Simulation summary

compound	symmetry	case	theory	remark	result
cubic Cu (copper)	#225	cleavage along a (111) plane doped with La at Cu sites, Γ_La = 4.52 nm⁻² (1 per 4 primitive 2D cells), cell charge q = 0, cleaved between atomic planes spaced by 2.06 Å	DFT (r2SCAN)	the guests by themselves already part the crystal	rigid separation energy (at a rigid opening of 2.2 Å) 1.207 J/m²; rigid separation energy (rigidly separated, far apart) 1.696 J/m²
monoclinic HfO2 (hafnium(IV) oxide)	#14	decohesion between adjacent (-111) planes, monoclinic baddeleyite phase, a < b < c, β = 100°, cleaved between atomic layers 0.67 Å apart, both surfaces O-terminated	DFT (r2SCAN)	-	rigid separation energy (at a rigid opening of 1.05 Å) 2.315 J/m²; rigid separation energy (at a rigid opening of 1.4 Å) 2.752 J/m²; rigid separation energy (at a rigid opening of 1.9 Å) 3.098 J/m²; rigid separation energy (at a rigid opening of 2.6 Å) 3.309 J/m²; rigid separation energy (at a rigid opening of 3.6 Å) 3.407 J/m²; rigid separation energy (rigidly separated, far apart) 3.444 J/m²
hexagonal SiC (carborundum)	#186	decohesion at a (0001) layer of interstitial hydrogen atoms, 4H stacking, 2 H per primitive (1×1) surface cell (24.4 per nm²), neutral supercell, separated between atomic planes initially 1.89 Å apart, one half ending in Si and the other in C	DFT (r2SCAN)	the guests by themselves already part the crystal	rigid separation energy (at a rigid opening of 2.2 Å) 0.040 J/m²
hexagonal AlN (aluminium nitride)	#186	decohesion between adjacent (10-10) planes, wurtzite, cleaved across the 1.79 Å interlayer spacing, mixed Al/N termination on both faces	DFT (r2SCAN)	-	rigid separation energy (at a rigid opening of 1.4 Å) 4.627 J/m²; rigid separation energy (at a rigid opening of 1.9 Å) 5.335 J/m²; rigid separation energy (at a rigid opening of 2.6 Å) 5.761 J/m²; rigid separation energy (at a rigid opening of 3.6 Å) 5.948 J/m²; rigid separation energy (rigidly separated, far apart) 6.006 J/m²
cubic Al (aluminium)	#225	decohesion between adjacent (111) planes, cut across the 2.30 Å interlayer gap	DFT (r2SCAN)	-	rigid separation energy (at a rigid opening of 1.05 Å) 1.123 J/m²; rigid separation energy (at a rigid opening of 1.4 Å) 1.377 J/m²; rigid separation energy (at a rigid opening of 1.9 Å) 1.600 J/m²; rigid separation energy (at a rigid opening of 2.6 Å) 1.766 J/m²; rigid separation energy (at a rigid opening of 3.6 Å) 1.858 J/m²; rigid separation energy (rigidly separated, far apart) 1.888 J/m²
hexagonal Co (cobalt metal)	#194	decohesion at a (0001) layer of interstitial nitrogen atoms, Γ_N = 4.78 nm⁻² (1 per 4 primitive 2D cells), cell charge q = 0, cleaved between atomic planes spaced by 1.98 Å	DFT (PBEsol)	-	rigid separation energy (at a rigid opening of 2.2 Å) 4.533 J/m²; rigid separation energy (rigidly separated, far apart) 4.722 J/m²
cubic Si (elemental silicon)	#227	decohesion between adjacent (100) planes, cut across the 1.36 Å interlayer gap	DFT (r2SCAN)	-	rigid separation energy (at a rigid opening of 0.15 Å) 0.105 J/m²; rigid separation energy (at a rigid opening of 0.3 Å) 0.392 J/m²; rigid separation energy (at a rigid opening of 0.45 Å) 0.817 J/m²; rigid separation energy (at a rigid opening of 0.6 Å) 1.321 J/m²; rigid separation energy (at a rigid opening of 0.8 Å) 1.992 J/m²; rigid separation energy (at a rigid opening of 1.05 Å) 2.688 J/m²
Ru	P63/mmc	cleavage through a sheet of interstitial O in the (0001) plane, 3.95 O per nm² or 1 per 4 primitive cells of the plane, neutral cell, cut between atomic planes 2.13 Å apart	DFT (r2SCAN)	-	rigid separation energy (at a rigid opening of 0.25 Å) 0.485 J/m²; rigid separation energy (at a rigid opening of 0.41 Å) 1.019 J/m²; rigid separation energy (at a rigid opening of 0.45 Å) 1.157 J/m²; rigid separation energy (at a rigid opening of 0.65 Å) 1.816 J/m²; rigid separation energy (at a rigid opening of 0.9 Å) 2.503 J/m²; rigid separation energy (at a rigid opening of 1.4 Å) 3.380 J/m²
RuAl	Pm-3m	cleavage on the (211) plane, cut between atomic planes 1.22 Å apart, with Ru and Al outermost on both sides	DFT (r2SCAN)	r2SCAN probably overstates the clean faces' magnetism	rigid separation energy (at a rigid opening of 0.15 Å) 0.152 J/m²; rigid separation energy (at a rigid opening of 0.3 Å) 0.517 J/m²; rigid separation energy (at a rigid opening of 0.45 Å) 0.994 J/m²; rigid separation energy (at a rigid opening of 0.6 Å) 1.515 J/m²; rigid separation energy (at a rigid opening of 0.8 Å) 2.206 J/m²; rigid separation energy (at a rigid opening of 1.05 Å) 2.991 J/m²
C	Fd-3m	cleavage on the (100) plane, cut between atomic planes 0.89 Å apart	DFT (r2SCAN)	-	rigid separation energy (at a rigid opening of 1.05 Å) 15.498 J/m²; rigid separation energy (at a rigid opening of 1.4 Å) 17.378 J/m²; rigid separation energy (at a rigid opening of 1.9 Å) 18.109 J/m²; rigid separation energy (at a rigid opening of 2.6 Å) 18.388 J/m²; rigid separation energy (at a rigid opening of 3.6 Å) 18.531 J/m²; rigid separation energy (rigidly separated, far apart) 18.546 J/m²
tetragonal WSi2 (tungsten silicide)	#139	decohesion between adjacent (103) planes, C11b phase, cleavage at an interlayer spacing of 2.00 Å, mixed W/Si termination on both faces	DFT (r2SCAN)	-	rigid separation energy (at a rigid opening of 1.05 Å) 3.842 J/m²; rigid separation energy (at a rigid opening of 1.4 Å) 4.630 J/m²; rigid separation energy (at a rigid opening of 1.9 Å) 5.098 J/m²; rigid separation energy (at a rigid opening of 2.6 Å) 5.331 J/m²; rigid separation energy (at a rigid opening of 3.6 Å) 5.445 J/m²; rigid separation energy (rigidly separated, far apart) 5.491 J/m²
tetragonal MoSi2 (moly disilicide)	#139	decohesion between adjacent (111) planes, C11b phase, cleavage between adjacent Si layers, interlayer spacing 0.37 Å	DFT (r2SCAN)	-	rigid separation energy (at a rigid opening of 1.4 Å) 4.104 J/m²; rigid separation energy (at a rigid opening of 1.9 Å) 4.749 J/m²; rigid separation energy (at a rigid opening of 2.6 Å) 5.095 J/m²; rigid separation energy (at a rigid opening of 3.6 Å) 5.245 J/m²; rigid separation energy (rigidly separated, far apart) 5.307 J/m²